Au4CaSb2 [R-3m] / PBEsol / mean atomic volume 21.5 Å³/atom